With MACE-MPA-0+D3(BJ) (machine-learned potential), we obtain for neutral antisite Te on the Sb sublattice (TeSb) in BiSbTe3 (space group C2/m, monoclinic) (30-atom simulation cell, with respect to the elemental phases) a formation energy of 0.63 eV.